Crystal	Space group	System	Method	D(E) averaged from about 0.4 eV below to about 0.4 eV above E_F [states/eV per atom]
In2GaSb3	P3m1, no. 156	neutral indium vacancy defect (site 2 of 2), 24 atoms per supercell	r2SCAN	0.332
ordered Ta0.2Nb0.8N	P-6m2, no. 187	-	r2SCAN	0.089